Simulation summary

We ran r2SCAN on tetragonal Ni4Se3O (space group I-42m) (remark: doubtful: the cell and its end members may not have kept one structure) and found that its ΔH_mix relative to NiO (P42/mmc) and NiSe (P42/mmc) is 148.2 meV atom⁻¹.